Computed values

ordered Mg0.5Zn0.5O (No. 123), -1% uniaxial strain along [100] / DFT (PBE) / average electron effective mass 0.26 m_e
NaLiNb2O6 (R3) / GLLB-SC / average electron effective mass 1.55 m_e
TiPt2S2Se4, 2D sheet, -1% uniaxial strain along a shortest lattice vector / r2SCAN meta-GGA (remark: doubtful: the k-points may have missed a band edge, or a crossing of bands) / average electron effective mass 1.05 m_e
ordered YTa0.5Nb0.5O4 (No. 3), at 4 GPa / r2SCAN meta-GGA (remark: doubtful: the k-points may have missed a band edge, or a crossing of bands) / average electron effective mass 3.84 m_e
SiO2 (No. 15), -1.5% uniaxial strain along [010] / GLLB-SC / average electron effective mass 0.58 m_e [lab value: SiO2 (amorphous): electron mass 0.5 m_e (film, tunnelling effective mass, thermally grown thin oxide, Fowler-Nordheim tunnelling)]
ordered BiSbSe1.5Te1.5 (No. 160), -3% biaxial strain in the (0001) plane / PBE+D3(BJ) (remark: doubtful: the gap is so narrow that the bands may be inverted) / average electron effective mass 0.13 m_e
ilmenite-type MnGeO3 (R-3), at 20 GPa / DFT-LDA / average electron effective mass 0.35 m_e
HfZrO4 (Pc), +1.6% uniaxial strain along [010] / DFT (PBEsol) (remark: doubtful) / average electron effective mass 1.87 m_e
Ta2O5 (No. 59) / DFT (PBEsol) / average electron effective mass 0.44 m_e
bridgmanite (MgSiO3) (Pnma), +0.75% uniaxial strain along [100] / DFT-LDA / average electron effective mass 0.44 m_e
M-YNbO4 / DFT (PBEsol) (remark: doubtful) / average electron effective mass 1.33 m_e
LaYAl2O6 (P4/mmm) / MS2 / average electron effective mass 0.49 m_e
AlBa2NbO6 (No. 123) / DFT-LDA (remark: doubtful: the gap is so narrow that the bands may be inverted) / average electron effective mass 0.40 m_e
MnTiO3 (R3c), at 2 GPa / DFT (PBEsol) (remark: doubtful) / average electron effective mass 2.29 m_e
ordered Pb2ZnSe0.5Te2.5 (No. 6), +1% uniaxial strain along [100], other dimensions held / DFT (PBE) (remark: doubtful) / average electron effective mass 0.35 m_e
TiGe2O6 (C222) / DFT (PBE) (remark: doubtful) / average electron effective mass 1.26 m_e
C3Si2 (R3m) / revPBE / average electron effective mass 0.41 m_e
BaAlBO3F2 (No. 190), +1.5% uniaxial strain along [0001], other dimensions held / DFT (PBEsol) / average electron effective mass 0.45 m_e
ordered Mg0.2Zn0.8S0.2Se0.8 (No. 44) / DFT (PBEsol) / average electron effective mass 0.12 m_e
Li3Te4TaO12 (No. 1) / r2SCAN meta-GGA / average electron effective mass 1.43 m_e
AlYO3 (No. 156), at 4.5 GPa / r2SCAN meta-GGA / average electron effective mass 0.41 m_e
B3NP2 (No. 44) / GFN1-xTB (tight binding) / average electron effective mass 1.14 m_e
LaYH6O6 (No. 174), +2.4% biaxial strain in the (0001) plane / DFT (PBEsol) / average electron effective mass 0.55 m_e
NaNbSe2 (No. 194), -1.2% biaxial strain in the (0001) plane / r2SCAN meta-GGA / average electron effective mass 0.50 m_e
ScIn3O6 (No. 164) / mBJ / average electron effective mass 0.38 m_e
KSc2AgTe4 (No. 10) / DFT (PBEsol) (remark: doubtful) / average electron effective mass 0.44 m_e
Ba2ZrPbO6 (P4/mmm) / DFT (PBE) / average electron effective mass 0.29 m_e
ScAl3N4 (Cm), +1% biaxial strain in the (100) plane / vdW-DF2 (remark: doubtful) / average electron effective mass 1.14 m_e
SnGeO3 (No. 38) / mBJ / average electron effective mass 0.40 m_e
Hf2SnS3Se3, 2D sheet, -1.5% biaxial strain in its plane / DFT (PBE) / average electron effective mass 0.36 m_e
Sr2ScNbO6 (Amm2) / DFT (PBE) (remark: doubtful) / average electron effective mass 1.56 m_e
Cd3S2Se (No. 8) / SCAN / average electron effective mass 0.13 m_e